Computed values

## tetragonal Sm<sub>2</sub>Ru<sub>3</sub>Si<sub>5</sub> (space group P4/mnc), 99Ru Mössbauer spectrum
r²SCAN results
average isomer shift relative to Ru metal: -0.32 mm/s

## La2Ru12As7 (space group P-6), 99Ru Mössbauer spectrum
r²SCAN results
average isomer shift relative to Ru metal: -0.57 mm/s

## orthorhombic Ru<sub>5</sub>Ga<sub>6</sub> (space group Immm), 99Ru Mössbauer spectrum
r²SCAN results
average isomer shift relative to Ru metal: -0.57 mm/s

## orthorhombic Nb<sub>6</sub>MoRu<sub>5</sub> (space group Immm), 99Ru Mössbauer spectrum
r²SCAN results
average isomer shift relative to Ru metal: 0.03 mm/s

## orthorhombic MoRu<sub>6</sub>Al<sub>5</sub> (space group Cmmm), 99Ru Mössbauer spectrum
r²SCAN results
average isomer shift relative to Ru metal: -0.34 mm/s

## orthorhombic Sc<sub>2</sub>ZrRu<sub>3</sub>Ge<sub>3</sub> (space group Amm2), 99Ru Mössbauer spectrum
r²SCAN results
average isomer shift relative to Ru metal: -0.38 mm/s

## orthorhombic TaV<sub>6</sub>Ru<sub>5</sub> (space group Immm), 99Ru Mössbauer spectrum
r²SCAN results
average isomer shift relative to Ru metal: 0.09 mm/s

## orthorhombic La<sub>3</sub>Ru<sub>8</sub>B<sub>6</sub> (space group Fmmm), 99Ru Mössbauer spectrum
r²SCAN results
average isomer shift relative to Ru metal: -0.15 mm/s

## tetragonal Ru<sub>3</sub>Ir<sub>5</sub> (space group I-4m2), 99Ru Mössbauer spectrum
r²SCAN results
average isomer shift relative to Ru metal: -0.15 mm/s

## orthorhombic Ti<sub>2</sub>Ru<sub>3</sub>Ge (space group Cmmm), 99Ru Mössbauer spectrum
r²SCAN results
average isomer shift relative to Ru metal: -0.25 mm/s

## V2Ru3Si (space group Cmmm), 99Ru Mössbauer spectrum
r²SCAN results
average isomer shift relative to Ru metal: -0.15 mm/s

## orthorhombic Mg<sub>2</sub>Ru<sub>5</sub>GaB<sub>2</sub> (space group Pmc2<sub>1</sub>), 99Ru Mössbauer spectrum
r²SCAN results
average isomer shift relative to Ru metal: -0.31 mm/s

## tetragonal Ti<sub>5</sub>Ru<sub>4</sub>Cu (space group P4/mmm), 99Ru Mössbauer spectrum
r²SCAN results
average isomer shift relative to Ru metal: 0.05 mm/s

## monoclinic Ba<sub>20</sub>RhRu<sub>11</sub>O<sub>48</sub> (space group Pm), 99Ru Mössbauer spectrum
r²SCAN results
average isomer shift relative to Ru metal: 0.01 mm/s

## tetragonal Nb<sub>4</sub>Ru<sub>5</sub>Al (space group P4/mmm), 99Ru Mössbauer spectrum
r²SCAN results
average isomer shift relative to Ru metal: -0.06 mm/s

## V3Ru4Cu (space group R-3m), 99Ru Mössbauer spectrum
r²SCAN results
average isomer shift relative to Ru metal: -0.01 mm/s

## orthorhombic V<sub>2</sub>Ni<sub>3</sub>Ru<sub>3</sub> (space group Pmmm), 99Ru Mössbauer spectrum
r²SCAN results
average isomer shift relative to Ru metal: 0.09 mm/s

## monoclinic Sc<sub>2</sub>Ru<sub>4</sub>Ga<sub>3</sub> (space group C2/m), 99Ru Mössbauer spectrum
r²SCAN results
average isomer shift relative to Ru metal: -0.39 mm/s

## tetragonal MgRu<sub>3</sub>Si<sub>2</sub> (space group P4/mmm), 99Ru Mössbauer spectrum
r²SCAN results
average isomer shift relative to Ru metal: -0.42 mm/s

## hexagonal Ru (space group P6<sub>3</sub>/mmc), 99Ru Mössbauer spectrum
r²SCAN results
average isomer shift relative to Ru metal: 0.04 mm/s

## tetragonal Ta<sub>5</sub>CrRu<sub>4</sub> (space group P4/mmm), 99Ru Mössbauer spectrum
r²SCAN results
average isomer shift relative to Ru metal: -0.01 mm/s

## monoclinic Ru<sub>5</sub>Rh (space group Cm), 99Ru Mössbauer spectrum
r²SCAN results
average isomer shift relative to Ru metal: 0.01 mm/s

## tetragonal Y<sub>2</sub>Ru<sub>3</sub>RhSi<sub>4</sub> (space group P-4m2), 99Ru Mössbauer spectrum
r²SCAN results
average isomer shift relative to Ru metal: -0.29 mm/s

## tetragonal Y<sub>2</sub>MgRu<sub>5</sub>Si<sub>2</sub> (space group P4/mbm), 99Ru Mössbauer spectrum
r²SCAN results
average isomer shift relative to Ru metal: -0.39 mm/s